DFT results

Task: estimate the DD-r2SCAN result for a manganese–cadmium defect pair (Mn_Ga–Cd_Ga) in wurtzite GaN (P63mc, no. 186) (charge-state-specific ground-state geometry) (remark: not checked against measurements).
Answer: lowest principal value of the elastic dipole (positive if it expands the crystal) (charge 0) 7.1 eV, middle principal value of the elastic dipole (positive if it expands the crystal) (charge 0) 8.6 eV and highest principal value of the elastic dipole (positive if it expands the crystal) (charge 0) 14.3 eV

Q: What does r2SCAN give for a vanadium-for-silicon substitution adjacent to a silicon antisite on the carbon site in 4H-SiC (charge-state-specific ground-state geometry) (remark: not checked against measurements)?
A: The lowest principal value of the elastic dipole (positive if it expands the crystal) (charge -1, Fermi level at the valence band top) is 19.9 eV, the middle principal value of the elastic dipole (positive if it expands the crystal) (charge -1, Fermi level at the valence band top) is 28.8 eV and the highest principal value of the elastic dipole (positive if it expands the crystal) (charge -1, Fermi level at the valence band top) is 28.8 eV.

Task: estimate the r2SCAN result for a bromine-for-oxygen substitution in wurtzite ZnO (P63mc, no. 186) (charge-state-specific ground-state geometry) (remark: not checked against measurements).
Answer: lowest principal value of the elastic dipole (positive if it expands the crystal) (charge +1, Fermi level at the valence band top) 16.3 eV, middle principal value of the elastic dipole (positive if it expands the crystal) (charge +1, Fermi level at the valence band top) 17.0 eV and highest principal value of the elastic dipole (positive if it expands the crystal) (charge +1, Fermi level at the valence band top) 17.0 eV